Computed values

Crystal; Case; Theory; Remark; Reaction energy from separated reactants to separated products [eV]
Ga dangling bond back-bonded to three As atoms near the Al2O3/In0.5Ga0.5As(110) interface; 0.8 Å into the In0.5Ga0.5As from interface 2, the lower (110) face of In0.5Ga0.5As against Al2O3, total charge 0, reaction: Ga• + H2 → Ga-H + H; HISS; "one path at one site in one model; may include a change elsewhere in the stack; not checked against measurements"; 1.40
a Si dangling bond (backed by two Si and one O) near the interface of HfO2/SiO2 on Si(001); 0.6 Å into the Si from interface 1, the upper (001) face of Si against SiO2, total charge 0, reaction: Si• + HF → Si-F + H; DFT (r2SCAN); "one path at one site in one model; not checked against measurements"; -0.13
a Si dangling bond (backed by three C) near the interface of SiO2 on the polar faces of 4H-SiC (model 3); 0.6 Å into the 4H-SiC from interface 1, the Si face, (0001), of 4H-SiC against SiO2, total charge 0, reaction: Si• + HCl → Si-Cl + H; hybrid DFT (HSE06); "one path at one site in one model; not checked against measurements"; 0.18
structural model 3 of the Si(001)/SiO2 interface; Si dangling bond (backed by three Si, a centre of the Pb family) near the interface, 0.9 Å into the Si from interface 1, total charge 0, reaction: Si• + H2 → Si-H + H; r2SCAN+rVV10; "one path at one site in one model; the same calculation in HSE06 missed its lab check"; 1.20
silicon dangling bond backed by two Si and one Ge near the interface of HfO2/SiO2 on Si0.75Ge0.25(001) biaxially strained to Si; 0.4 Å into the Si0.75Ge0.25 from interface 1, the upper (001) face of Si0.75Ge0.25 against SiO2, total charge 0, reaction: Si• + H2 → Si-H + H; HISS; "one path at one site in one model; the same calculation in HSE06 missed its lab check"; 1.00
a Ge dangling bond (backed by three Si) near the interface of SiO2 on relaxed Si0.75Ge0.25(001); 0.5 Å into the Si0.75Ge0.25 from interface 2, total charge 0, reaction: Ge• + HCl → Ge-Cl + H; LC-ωPBE; "one path at one site in one model; not checked against measurements"; 1.32
N3≡Ga• dangling bond near the Si3N4/Al0.25Ga0.75N polar-face interfaces; 0.6 Å into the Al0.25Ga0.75N from interface 1, the metal face, (0001), of Al0.25Ga0.75N against Si3N4, total charge 0, reaction: Ga• + HF → Ga-F + H; HISS; "one path at one site in one model; a carrier stays in the bands, so the reacting atoms have another charge; not checked against measurements"; -0.38
Sb_2O≡Ga• centre near the interface of Al2O3 on Ga-terminated GaSb(001); 0.2 Å into the GaSb from interface 1, the upper cation-terminated (001) face of GaSb against Al2O3, total charge 0, reaction: Ga• + HF → Ga-F + H; r2SCAN+rVV10; "one path at one site in one model; an end point may not be fully relaxed; not checked against measurements"; 0.62
trivalent germanium defect bonded to three oxygen atoms near the boundary between nitrided GeO2 and (001) germanium; 5.1 Å into the amorphous GeO2 from interface 1, total charge 0, reaction: Ge• + HCl → Ge-Cl + H; DFT (r2SCAN); "one path at one site in one model; not checked against measurements"; 0.79
an As dangling bond (backed by two Ga and one As) near the interface of Al2O3 on As-terminated GaAs(001); 1.6 Å into the GaAs from interface 2, the lower As-terminated (001) face of GaAs against Al2O3, total charge 0, reaction: As-H + HF → As-F + H2; HISS; "one path at one site in one model; an end point may not be fully relaxed; not checked against measurements"; -0.04
three-Ga-backed N dangling-bond trap near the Al2O3-on-GaN(0001) interface; 1.1 Å into the GaN from interface 2, the N face, (000-1), of GaN against Al2O3, total charge 0, reaction: N• + H2 → N-H + H; r2SCAN+rVV10; "one path at one site in one model; not checked against measurements"; -0.14
threefold-coordinated Ge atom bonded to two Ge and one O, close to the Al2O3/Ge(001) interface; 0.9 Å into the Ge from interface 1, the upper (001) face of Ge against Al2O3, total charge 0, reaction: Ge• + HCl → Ge-Cl + H; r2SCAN+rVV10; "one path at one site in one model; not checked against measurements"; 0.96
threefold-coordinated Ge with two Si and one Ge neighbours and an unpaired dangling bond, near SiO2 on relaxed Si0.25Ge0.75(001); 1.4 Å into the Si0.25Ge0.75 from interface 1, total charge 0, reaction: Ge• + H2 → Ge-H + H; DFT (r2SCAN); "one path at one site in one model; the same calculation in HSE06 missed its lab check"; 1.57